First-principles data

Compound, Case, Functional, Remark, C 1s BE shift vs. C bonded to 3 H and N in TDMAZ vapor [eV]
α-cristobalite SiO2(101) surface with 4.9 single silanol groups per nm², "C atom (in C4H13N2Zr; bonded to 3 H and N; C-N 1.45 Å; one of 3 alike) of the adsorbed product of the step O-Zr(NMe2)3* → O-ZrH(NMe2)2* + MeN=CH2 (earlier: Zr(NMe2)4 binds at O-H and loses NMe2 as HNMe2), surface concentration Γ = 0.61 nm⁻²", HSE06 ΔSCF on r²SCAN+rVV10 geometries, not checked against measurements; the product may have lower forms, -0.13